Simulation summary

crystal & symmetry & system & functional & remark & result \\
\hline
RhY$_{4}$ & I$\bar{4}$2d, #122 & substitutional cobalt impurity at the rhodium site (Co$_{Rh}$), 1/6 substitution & DFT-HSE06 & doubtful & electronic density of states near the Fermi level (within about 0.4 eV) 0.768 states/eV per atom; spin polarisation in the vicinity of the Fermi level 7.83 %; total magnetization of the cell 5.525 Bohr magnetons; largest on-site spin moment 1.056 Bohr magnetons \\
C40 NbSi$_{2}$ & - & - & DFT (LDA) & - & electronic density of states near the Fermi level (within about 0.4 eV) 0.324 states/eV per atom \\